{"formula": "gamma-tungstia", "xc": "r2SCAN+U, of the electrons alone, at long wavelengths", "birefringence Δn": 0.271, "index of refraction": 2.291, "expt.": "size of the birefringence = 0.42 (single crystal, 298 K, maximum birefringence, modified Chaulnes method), refractive index = 2.5 (single crystal, 298 K, mean of principal indices, modified Chaulnes method)"}